Computed values

We ran rev-vdW-DF2 on BOC(CF3)(CHC(CF3)(O)) adsorbed on the Rh(111) surface and found that its minimum bond length from adsorbed-species boron to surface rhodium is 2.06 Å, its minimum bond length from adsorbed-species carbon to surface rhodium is 2.08 Å, its minimum bond length from adsorbed-species oxygen to surface rhodium is 2.20 Å, its d(B–O) in the adsorbate is 1.38 Å, its length of the longest O-C bond within the adsorbed species is 1.42 Å and its longest intra-adsorbate C-C bond length is 1.53 Å.